Computed values

[HSE06] interstitial O near the interface of amorphous Al2O3 on amorphous InGa3Zn2O8, 0.2 Å into the amorphous Al2O3 from interface 1, bonded to 1 Ga + 1 O at charge +1, bonded to 2 Ga + 1 Zn at charge -2 (remark: one site in one model; its depth differs with its charge; this method missed its lab check): Fermi-contact term A_iso for O-17, atom of highest spin density, q = -1 = -71.8 MHz
[HSE06] Hf-site Zn near the a-HfO2/a-InGa3Zn2O8 interface, 0.1 Å from interface 1 in a-InGa3Zn2O8, coordinated by 6 O (remark: one site in one model; this method missed its lab check): Fermi-contact term A_iso for O-17, atom of highest spin density, q = -1 = -48.4 MHz
[HSE06] Si dangling bond (backed by three C) with added O near the interface of nitrided SiO2 on the polar faces of 4H-SiC, depth 0.7 Å into 4H-SiC measured from interface 1, the (0001) Si face of 4H-SiC facing nitrided SiO2 (remark: one site in one model; this method missed its lab check): Fermi-contact term A_iso for O-17, atom of highest spin density, q = 0 = -36.2 MHz
[HSE06] oxygen interstitial near the interface between orthorhombic HfO2(100) and amorphous SiO2, 0.1 Å into the orthorhombic HfO2 from interface 1, bonded to 1 Hf + 1 O at charge +1, bonded to 1 Hf + 1 Si at charge -2 (remark: one site in one model; this method missed its lab check): Fermi-contact term A_iso for O-17, atom of highest spin density, q = +1 = -49.6 MHz
[HSE06] oxygen interstitial close to the amorphous HfO2/amorphous InGaZnO4 interface, a-HfO2 at 3.8 Å from interface 1, charge state +2: 3 Hf, charge state -2: 1 Ga + 2 Hf + 1 In (remark: one site in one model; the defect moves or rebonds away from this site; this method missed its lab check): Fermi-contact term A_iso for O-17, atom of highest spin density, q = +1 = -49.5 MHz
[HSE06] Al-site Zn near the a-Al2O3/a-In3GaZn2O8 interface, 1.2 Å from interface 2 in a-Al2O3, coordinated by 4 O (remark: one site in one model; this method missed its lab check): Fermi-contact term A_iso for O-17, atom of highest spin density, q = 0 = -47.6 MHz
[HSE06] Ga_Si near the SiO2/Al0.25Ga0.75N heterointerface on the polar faces, 6.0 Å into the a-SiO2 layer from interface 1 with the (0001) metal face of Al0.25Ga0.75N, bonded to 4 O (remark: one site in one model; this method missed its lab check): Fermi-contact term A_iso for O-17, atom of highest spin density, q = 0 = -80.3 MHz